formula & case & method & remark & E$_B$(Sb 3d5/2) − E$_B$(Sb 3d5/2 of Sb bonded to 3 H in gas-phase SbH$_3$) [eV] \\
\hline
gaseous tris(dimethylamido)antimony (Sb(NMe2)3) & Sb atom (bonded to 3 N), free gas-phase molecule & PBEsol ΔSCF on r2SCAN+rVV10 geometries & its lab check passed, but lacked some of these elements & -0.88 \\